Zn4Al4Mo3O16 (space group P63mc); r²SCAN with independent particles and HSE06's gap, at 589 nm; birefringence at 589 nm, if that lies below the direct gap 0.332; refractive index at 589 nm, if that lies below the direct gap 2.33